Calculated properties

formula, case, functional, remark, result
the reaction MoCl5* → MoCl4* + Cl* on Si-terminated tetragonal MoSi2(112) precovered with 3.2 N(CH3)2 per nm², 1.24 nm² cell, optB88-vdW//rev-vdW-DF2, the same calculation in rev-vdW-DF2 missed its lab check on clean surfaces' barriers, "barrier height from the adsorbed reactant to the transition state 0.32 eV; ETS − E(gas-phase reactant) -2.24 eV; transition-state destabilisation relative to the clean surface, both energies referenced to the gas (positive = less stable) 1.19 eV"
reaction SiH2I2* → SiH2I* + I* on Si-terminated PtSi(011) (axes b < a < c) precovered with 4.4 PF3 per nm², slab cell with a surface area of 1.58 nm², RPBE//rev-vdW-DF2, "the layer has a lower arrangement that the search missed; the surface itself rearranges; the layer rearranges into a higher form than its reference, and a lower one may exist; the search may have missed a lower arrangement of the layer; the reactant is unbound in this method, so this means little", barrier height from the adsorbed reactant to the transition state 1.54 eV